First-principles data

| compound | space group | system | method | remark | result |
|---|---|---|---|---|---|
| BeHg3S4 | I-42m, No. 121 | silver replacing mercury (Ag_Hg) (site 1 of 2), 1 of 24 replaced | EV93 | doubtful: the moment doesn't fit the electron count, so bands are partly filled on this k-mesh | total spin magnetic moment of the cell 0.894 μ_B; maximum spin magnetic moment on a single atom 0.148 μ_B |
| La9InAl2 | P4/mmm | Y substituting for La (site 3 of 4), 1 in 18 | r2SCAN | - | ΔE_sub 0.1 eV |
| AlNi2V | P4/mmm, No. 123 | - | r2SCAN | - | average DOS within approximately ±0.4 eV of the Fermi level 0.864 states/eV per atom |
| Cd25Fe2S27 | I4mm | middle pair | r2SCAN | doubtful: the reference from which the result counts may be unsound | pairwise interaction energy ΔE_int (positive = repulsive) -0.173 eV |
| CrIr(11-20) slab | P-6m2, No. 187 | slab thickness = 4.0 Å | r²SCAN+rVV10 | - | maximum spin magnetic moment on a single atom 3.917 μ_B |
| MgTiTa | P4/nmm | Al substituting for Mg, 12.5% Al | vdW-DF3-opt1 | - | average DOS within approximately ±0.4 eV of the Fermi level 0.985 states/eV per atom |
| tantalum heminitride | P-31m, No. 162 | chromium replacing tantalum (Cr_Ta), 1 of 18 replaced | PBEsol | - | ΔE_sub 1.4 eV |
| Al4Fe3Mn2(10-10) slab | P-3m1, No. 164 | slab thickness = 3.5 Å | HISS | - | average DOS within approximately ±0.2 eV of the Fermi level 0.251 states/eV per atom; electron spin polarization in an energy window around EF -14.66 %; maximum spin magnetic moment on a single atom 4.149 μ_B |
| Ge2N4Si | I-42d, No. 122 | aluminum replacing germanium (Al_Ge), 25% Al-doped | r2SCAN | - | total spin magnetic moment of the cell 1 μ_B; maximum spin magnetic moment on a single atom 0.111 μ_B |
| CaIn2SnTe4 | P2/m, No. 10 | magnesium replacing indium (Mg_In) (site 2 of 2), 1 of 8 replaced | BEEF-vdW | - | average DOS within approximately ±0.4 eV of the Fermi level 0.425 states/eV per atom |
| Al2Ir | P31m, No. 157 | zinc replacing aluminum (Zn_Al) (13-fold site), 1 of 36 replaced | PBEsol | - | ΔE_sub 0.8 eV |
| Ge2O3 | - | neutral germanium vacancy defect (Vac_Ge) (3-fold site) in a sheet, supercell of 30 atoms | GAM | doubtful | CBM depth below vacuum 3.7 eV |
| AgIn2SnSr(100) slab | I4mm, No. 107 | slab thickness = 9.2 Å | HSE06 | doubtful: it includes the strain energy of another functional's geometry | surface energy σ 0.6 J/m^2 |
| CdCl6CsV | P312, No. 149 | neutral interstitial xenon atom (Xe_i), 27-atom cell, μi = μi(pure element) | r²SCAN+D3(BJ) | doubtful: the cells may be in different spin or electronic states, so their differences needn't come from the stated change | formation energy E_f -0.1 eV |
| AlCoCu2(010) slab | C2/m, No. 12 | slab thickness = 8.1 Å | PBEsol | - | average DOS within approximately ±0.2 eV of the Fermi level 0.666 states/eV per atom; electron spin polarization in an energy window around EF -27.12 %; maximum spin magnetic moment on a single atom 1.383 μ_B |
| H6PtSr2(110) slab | Cmce, No. 64 | slab thickness = 5.1 Å | HSE06 | - | calculated band gap 3.4 eV |
| Ag2AuPt(11-20) slab | R-3m, No. 166 | slab thickness = 8.4 Å | optB88-vdW | - | work function φ 4.5 eV |
| MgS4Se2Zn5 | Cm, No. 8 | indium replacing zinc (In_Zn) (site 4 of 5), 1 of 10 replaced | r2SCAN | - | lattice constant a 20.67 Å; cell parameter along the b axis 3.927 Å; unit cell dimension c 6.459 Å; average nearest-neighbor distance at the 4-coordinate dopant site 2.663 Å; relative change in volume per atom 3.351 % |
| CrIn2S6Sc | R3, No. 146 | neutral interstitial lithium atom (Li_i), supercell of 40 atoms | HSE06 | - | calculated widest DOS gap near the Fermi level EF 2.010 eV; calculated E_LUMO − E_HOMO 0.000 eV; total spin magnetic moment of the cell 13 μ_B; maximum spin magnetic moment on a single atom 3.212 μ_B |
| Al2As6Ga6NP | Amm2, No. 38 | - | r2SCAN | - | volume 21 Å3/atom |
| Al2Ru | I4/mmm, No. 139 | palladium replacing aluminum (Pd_Al), 10% Pd-doped | HSE06 | - | calculated E_LUMO − E_HOMO 0.000 eV |
| MgPSe3 | R-3, No. 148 | ultrathin sheet, 2-layer stack | HSE06+D3 | - | CBM depth below vacuum 3.5 eV |
| CGaNTi3 | P-3m1, No. 164 | tin replacing gallium (Sn_Ga), 1 of 8 replaced | r2SCAN | - | ΔE_sub 0.2 eV |
| TaNb3Fe8 | R3m | Mn substituting for Fe (site 2 of 4), 1 in 32 | MACE-MPA-0 (machine-learned potential) | - | ΔE_sub 0.0 eV |